Task: estimate the r2SCAN result for fluorine at an interstitial site (F_i) in Nb2N in P-31m (alternative low-energy configuration, F coordinated to 6 Nb and 2 N, 2.17 Å from the closest Nb site of the defect-free lattice).
Answer: vibrational energy ħω of F in the fixed host (lowest of three modes) 26 meV, vibrational energy ħω of F in the fixed host (middle of three modes) 26 meV and vibrational energy ħω of F in the fixed host (highest of three modes) 45 meV